{"formula": "V_O in low-density a-InGaZnO4 (4.75 g/cm³)", "case": "O-In2Zn2 sites, averaged", "xc": "r2SCAN meta-GGA", "remark": "a learned potential made the glass; not checked against measurements", "relative energy with respect to the average oxygen site, charge +2 [eV]": -0.39}
{"formula": "one N atom replacing one O atom in amorphous In-Ga oxide (In:Ga atomic ratio 1:2)", "case": "average over sites", "xc": "HSE06 (relaxed in HSE06)", "remark": "a learned potential made the glass; not checked against measurements, and a related check on crystals missed; the RPA puts such levels lower in energy", "(+1/−1) level's depth below the conduction band minimum [eV]": 1.07}
{"formula": "the reaction CH2CCH* + O* → CHCCH* + OH* on Mo(110)", "xc": "harmonic transition-state theory on r²SCAN+rVV10//rev-vdW-DF2", "remark": "the same calculation in rev-vdW-DF2 missed its lab check on barriers", "200 °C forward rate constant per site at unit coverages, log10(k/s⁻¹)": -1.9, "300 °C forward rate constant per site at unit coverages, log10(k/s⁻¹)": 0.7, "400 °C forward rate constant per site at unit coverages, log10(k/s⁻¹)": 2.5, "log10 of the site-normalized backward rate constant in s⁻¹ at unit coverages, 300 °C": 7.1}
{"formula": "AlMe3 adsorbed on AlN(0001), with three F for every four top Al atoms", "case": "non-dissociative adsorption, θ = 1.00 nm⁻²", "xc": "ωB97M-V//r²SCAN+rVV10", "remark": "not checked against measurements; the slab has an unscreened polarization field; counts from the monomer, though the vapour can be largely dimers; a bond of the surface opens", "adsorption energy (negative if bound) [eV]": -3.21}
{"formula": "lone Ru adatom on Ru(0001) capped with one pseudomorphic Pt monolayer", "xc": "transition-state theory on RPBE with r²SCAN+rVV10's prefactor", "remark": "not checked against measurements; the added element's arrangement is assumed", "adatom hop rate per path along the easy diffusion direction at 25 °C [s⁻¹]": 1e+10, "adatom hop rate per path along the easy diffusion direction at 100 °C [s⁻¹]": 2.9e+10}
{"formula": "Ti2AlN", "sg": "P63/mmc", "case": "W migration by the vacancy mechanism, on Al's site, paired with a vacancy of Al", "xc": "r2SCAN meta-GGA", "remark": "not checked against measurements; activation energies built on it missed their lab check", "in-plane migration barrier, (001) plane [eV]": 1.24, "E_saddle,max (solute hops) − E_min (solute–vacancy pair) [eV]": 1.24}
{"formula": "gas-phase dissociative ionization e⁻ + ZrMeCl2 → ZrMeCl⁺ + Cl + 2 e⁻", "xc": "PBE0-D3(BJ)//ωB97X-D3(BJ)", "remark": "not checked against measurements", "thermochemical threshold at 0 K [eV]": 11.97}
{"formula": "4H-SiC", "sg": "P6_3mc", "case": "Gd dopant on a Si site (Gd_Si), 4H phase, silicon k position, net charge -1 on the defect", "xc": "r2SCAN meta-GGA", "Gd–C interatomic distance (3 closest C neighbours) [Å]": 2.23, "Gd–C bond-stretching stiffness for each of the 3 C atoms closest to Gd [eV/Å²]": 12.5, "interatomic distance r(Gd–C) to the 4th closest C atom [Å]": 2.26, "Gd–C stretching force constant for the 4th nearest C atom [eV/Å²]": 11.2}
{"formula": "2H-WSe2", "case": "Ce dopant on a W site (Ce_W)", "xc": "r²SCAN+rVV10 with HSE06 band edges", "remark": "not checked against measurements", "zero-phonon line for hole capture in charge state -2 [eV]": 0.77, "relaxation energy for hole capture in charge state -2 [eV]": 0.04, "emission FWHM at 300 K for hole capture in charge state -2 [eV]": 0.11}
{"formula": "4H-SiC:Al (P63mc, [Al] = 1.0×10²¹ cm⁻³, 2.08% of Si sites)", "case": "ordered array of neutral impurities on hexagonal (h) sites, 4 nearest-neighbor C, pure host's r2SCAN lattice, local symmetry 3m, spin-orbit coupling neglected", "xc": "HSE06 on r²SCAN geometries", "remark": "not checked against measurements; another form is close in energy, and other methods may prefer it", "VBM energy of the doped crystal relative to the pristine VBM, after alignment at the host cores [eV]": 0.123, "Bloch spectral weight of the VB edge [%]": 95, "atom-projected weight of Al at the valence band edge EV [%]": 1.3, "ΔEC on doping (host-core aligned) [eV]": 0.059, "Bloch character retained by the conduction band edge [%]": 100, "Al character at the bottom of the conduction band [%]": 0.6}
{"formula": "an N dangling bond (backed by three Ga) with added H near the interface of SiO2 on the polar faces of Al0.25Ga0.75N", "case": "1.1 Å into the Al0.25Ga0.75N from interface 2, the N face, (000-1), of Al0.25Ga0.75N against SiO2", "xc": "r2SCAN meta-GGA", "remark": "one site in one model; a lower structure may be missing; not checked against measurements", "passivation energy ΔE_pass w.r.t. molecular H2 at EF − E_VBM = Eg/2 in Al0.25Ga0.75N (< 0 if exothermic) [eV]": -2.54}
{"formula": "reaction Al(CH3CH(CH2)CH3)2(CH3O)* → Al(CH3CH(CH2)CH3)2* + CH3O* on Al-terminated Al3Ta(110)", "xc": "rev-vdW-DF2", "remark": "this method missed its lab check; a bond is so stretched that an adsorbate may be little more than its pieces", "ETS − EIS, with the adsorbed reactant as initial state [eV]": 0.82}
{"formula": "amorphous In-Ga-Zn oxide (In:Ga:Zn = 1:2:1)", "case": "Ga atom (bonded to 4 O; 3.57 Å from the defect) at an O vacancy (charge +2; the missing O was bonded to 1 In, 2 Ga and 1 Zn; nearest metals Ga at 2.4 Å, Zn at 2.5 Å, In at 2.5 Å, Ga at 2.8 Å and Ga at 3.6 Å)", "xc": "r2SCAN meta-GGA", "remark": "not checked against measurements; a learned potential made the glass; without the cell's charged background, about 0.2 eV higher per unit of positive charge; with the core hole its sign may differ", "Ga 1s binding energy shift in the initial-state approximation, relative to the Ga mean in the pristine film [eV]": -0.09, "ΔEB(Ga 1s, initial state) with respect to the same site in the defect-free cell [eV]": 0.08}
{"formula": "Si", "sg": "Fd-3m", "case": "ordered O-for-Si substitution (1 per 16 Si sites), neutral Si15O cell of symmetry Imm2", "xc": "RPBE", "average lattice parameter a referred to the host unit cell [Å]": 5.598, "mean lattice constant b (of the host's cell) [Å]": 5.43, "average c-axis length normalized to the host unit cell [Å]": 5.430, "average cell angle ⟨α⟩ in the parent-cell basis [degrees]": 88.33}
{"formula": "wurtzite ZnO", "case": "Cu dopant on a Zn site (Cu_Zn), charge +1, spin 1, about C1 symmetry, nucleus: Zn with 4 O at 1.95 to 2.05 Å, 3.22 Å from the atom with the most spin", "xc": "DD-PBE0 on HSE06 geometries", "remark": "the isotropic part lacks core polarization", "isotropic hyperfine coupling constant of ⁶⁷Zn [MHz]": -3.67, "axial component (A∥ − A_iso)/2 of the ⁶⁷Zn hyperfine tensor [MHz]": 0.50}
{"formula": "a-In–Ga–Zn–O with cation ratio In:Ga:Zn = 5:1:6", "case": "O atom (neighbours Zn at 1.95 Å (which has 4 O), Zn at 2.03 Å (4 O), Zn at 2.10 Å (4 O), In at 2.12 Å (4 O); 2.12 Å from the defect) at an O vacancy (charge +2; the missing O was bonded to 2 In and 2 Zn; nearest metals Zn at 2.0 Å, Zn at 2.4 Å, In at 2.4 Å, In at 2.7 Å and Zn at 3.0 Å), 1 eV broadening, energies calibrated against the measured ZnO peak", "xc": "LAK with a full core hole on r²SCAN geometries", "remark": "not checked against measurements; a learned potential made the glass", "O K-edge σ_abs at peak 1 of 4 [Mb]": 0.76, "peak absorption cross section at the oxygen K edge (2nd peak out of 4) [Mb]": 0.87, "maximum cross-section of the 3rd of 4 peaks in the O K-edge absorption spectrum [Mb]": 0.75, "absolute height of the 4th of 4 oxygen K-edge XAS peaks [Mb]": 0.54}
{"formula": "first intermediate in the aqueous cleavage of the Si-O bond of SiF2-O in the ring SiF2O(SiH2O)2 (a cluster model of strained SiO2) by F⁻", "case": "3 further explicit waters, etchant at 1 mol/L, associative path; at this point: adduct", "xc": "ωB97M-V/SMD//B3LYP-D4", "Si-O WBO (bond to leaving group)": 0.63, "central Si atomic charge (IAO) [e]": 1.99, "IAO charge on the leaving O [e]": -1.01}
{"formula": "Si-Si bond scission by OH⁻(aq) across the SiF-Si dimer of the H-passivated Si9 cage cut from Si(100) to model silicon", "case": "3 extra explicit H2O, [etchant] = 1 M, associative pathway", "xc": "PBE0-D3(BJ)/SMD//B3LYP-D4", "remark": "this method missed its lab check", "ΔG of the reactant complex vs. separated reactants (25 °C) [kJ mol⁻¹]": 33.5, "free energy of TS1 (Si–O formation with H transfer) relative to the isolated reactants at 25 °C [kJ mol⁻¹]": 42.4, "Gibbs free energy of the first intermediate (adduct) relative to the separated reactants at 25 °C [kJ mol⁻¹]": -22.5, "Gibbs free energy ΔG at 25 °C of the second transition state, in which the Si–Si bond breaks, referenced to infinitely separated reactants [kJ mol⁻¹]": -10.6, "G(INT2) − G(separated reactants) at 25 °C (bond broken, new group on the center) [kJ mol⁻¹]": -22.2, "Gibbs energy ΔG of transition state 3 (hydrogen transfer step) with respect to infinitely separated reactants at 25 °C [kJ mol⁻¹]": -16.4}
{"formula": "beta-Ga2O3", "case": "migration of the Ti interstitial, path: the lowest for long-range travel along one line, charge +4", "xc": "r2SCAN meta-GGA", "remark": "a rival form or path lies close; not checked against measurements", "minimum eigenvalue of ΔPij = Pij(saddle) − ⟨Pij(ground state)⟩, averaged over orientations, P being the elastic dipole tensor (positive for expansion) [eV]": -10.1, "middle eigenvalue of ΔP = P_saddle − ⟨P_ground state⟩, with ⟨ ⟩ the average over orientations (positive for lattice expansion) [eV]": -0.3, "largest principal value of the saddle-point elastic dipole tensor relative to the orientationally averaged ground-state dipole tensor (positive for lattice expansion) [eV]": 20.3}
{"formula": "dried non-crystalline SiO2 with strained, surface-exposed Si and free OH at an areal density of 1.4 nm⁻²", "case": "C atom (bonded to 3 H and Al; one of 2 alike) of intact adsorbed AlMe2Cl, coverage 0.69 × 10¹⁴ cm⁻²", "xc": "r²SCAN ΔSCF on r²SCAN+rVV10 geometries", "remark": "its lab check passed, but had no case like this; one small patch, and a learned potential made the glass; the surface is metastable, as it has a lower form; at best metastable, as a reacted form is lower", "C 1s core ionization energy (relative to the vacuum level of the surface with no adsorbate, calibrated using one experimental peak) [eV]": 289.41}
{"formula": "ilmenite YAlO3", "case": "at zero stress", "xc": "r²SCAN+rVV10", "remark": "not checked against measurements; the ilmenite-type cell's phonons weren't tested", "energy difference ΔE relative to the perovskite structure [meV per formula unit]": 1008.9}
{"formula": "scandium interstitial in amorphous Al2O3", "case": "average of the lowest-energy sites of the cells", "xc": "r2SCAN meta-GGA", "remark": "not checked against measurements; a learned potential made the glass; charge or spin leaves the guest in some cells", "(+3/+1) level relative to the valence band maximum [eV]": 3.28, "(+1/0) level relative to the valence band maximum [eV]": 4.33}
{"formula": "tetragonal (P42/nmc) HfO2:Cd with Cd at a cation-site fraction of 9.38% and compensating V_O at an O-site fraction of 4.69%", "case": "0 GPa, Hf29Cd3O61 quasirandom supercell, single configuration", "xc": "DFT (PBEsol)", "remark": "the same calculation in r2SCAN+rVV10 missed its lab check; the tetragonal cell is distorted, and is tetragonal only on average", "energy difference from the polar Pca2_1 phase, E − E(Pca2_1) [meV per formula unit]": -9.9}
{"formula": "a-In–Ga–Zn–O with cation ratio In:Ga:Zn = 3:1:2", "case": "In atom (bonded to 5 O; 2.69 Å from the defect) at interstitial H (charge +1; as a hydroxyl; nearest metals In at 2.6 Å, In at 2.7 Å, In at 2.7 Å, Zn at 2.9 Å and Ga at 3.0 Å)", "xc": "r2SCAN meta-GGA", "remark": "such values missed their lab check, which had only other elements; a learned potential made the glass; the structure isn't a minimum in HSE06", "nuclear quadrupole interaction constant C_Q(¹¹⁵In) [MHz]": 204, "electric field gradient asymmetry parameter": 0.59}
{"formula": "the gas-phase dissociative ionization e⁻ + SiMe2(NH2)2 → SiMe(NH2)2 + CH3⁺ + 2 e⁻", "xc": "PBE0-D3(BJ)//ωB97X-D3(BJ)", "remark": "not checked against measurements", "thermochemical threshold at 0 K [eV]": 13.79}
{"formula": "sapphire (Al2O3)", "case": "N–N complex (N_O–N_O), q = -1, S = 1/2, approximately C1 symmetry", "xc": "PBEsol on HSE06 geometries", "total net spin on aluminum atoms [electrons]": 0.06, "total net spin on nitrogen atoms [electrons]": 0.83, "total net spin on oxygen atoms [electrons]": 0.11}
{"formula": "gaseous TaCl4(Me-amd)", "case": "Me-amd: N,N'-dimethylacetamidinato", "xc": "PBE0-D3(BJ)", "electric dipole moment [D]": 6.89, "E_HOMO [eV]": -7.20, "theoretical ε_LUMO − ε_HOMO [eV]": 4.29, "ZPE [kJ mol⁻¹]": 359.0, "S⦵(298 K) [J/(mol K)]": 557, "harmonic frequency of the mode with the highest IR intensity [cm⁻¹]": 1585}
{"formula": "tetragonal (P42/nmc) Hf0.5Zr0.5O2 with uncompensated O vacancies on 1.56% of the O sites", "case": "epitaxially strained to the (111) plane of the polar phase at -2% biaxial strain, in its own lowest-energy orientation, single Hf16Zr16O63 SQS", "xc": "DFT-LDA", "remark": "the same calculation in r2SCAN+rVV10 missed its lab check; the tetragonal cell is distorted, and is tetragonal only on average", "average low-frequency dielectric constant at constant strain": 24.1, "clamped static out-of-plane κ for a fourfold axis about 55° to the film normal": 22.3, "smallest principal component of the clamped static dielectric tensor": 17.3, "intermediate principal static dielectric constant at constant strain": 25.7, "highest principal static relative permittivity at constant strain": 29.5}
{"formula": "an O vacancy in amorphous In-Ga oxide (In:Ga = 3:1)", "case": "28 sampled sites that can trap electrons, Fermi level at the conduction band minimum", "xc": "HSE06 hybrid DFT", "remark": "a learned potential made the glass; not checked against measurements", "proportion of sites with a stable charge of +2 [%]": 86, "proportion of sites with a stable charge of 0 [%]": 14}
{"formula": "Si-O bond breaking by H3PO4 in the water-solvated Si(CH3)2(OH)-OH cluster model of a low-permittivity organosilicate", "case": "extra explicit H2O: 3, etchant: 1 mol/L, pathway: direct, no adduct", "xc": "LC-ωPBE-D3(BJ)/SMD//B3LYP-D4", "remark": "this method missed its lab check", "Gibbs free energy of activation ΔG‡ at 25 °C for the greatest climb from the reactants or any previously reached minimum [kJ mol⁻¹]": 93.3, "base-10 logarithm of the per-bond Eyring rate in s⁻¹ at 25 °C and an etchant concentration of 1 mol L⁻¹": -3.5}
{"formula": "an O vacancy with added H near the interface of amorphous HfO2 on amorphous InGaZnO4", "case": "0.0 Å into the amorphous HfO2 from interface 1", "xc": "HISS", "remark": "one site in one model; includes a wider rearrangement of the stack; a lower structure may be missing; the passivant doesn't stay bonded at the defect; its depth differs with its charge; not checked against measurements", "binding energy of H relative to a free H atom (positive if bound), Fermi level at the VBM of amorphous InGaZnO4 [eV]": 6.33, "hydrogen binding energy (positive when bound, relative to the free atom) for a midgap Fermi level in amorphous InGaZnO4 [eV]": 4.55}
{"formula": "zinc blende BP", "case": "N dopant on a P site (N_P)", "xc": "DD-RSH-CAM", "sole stable charge state [e]": 0.00}